[ωB97M-V//ωB97X-D3(BJ)] gas-phase Br-loss channel [SiClBr₂I]⁺ → [SiClBrI]⁺ + Br (remark: not checked against measurements): dissociation energy D_0 = 1.49 eV
[DFT (PBEsol)] bcc Mo(110)/B/bcc Mo(110) junction with 7.1 B atoms per nm², listed from the bottom up, close-packed rows parallel (remark: the same calculation in r2SCAN missed its lab check; an idealized interface): W_sep at the weakest cut = 5.78 J/m2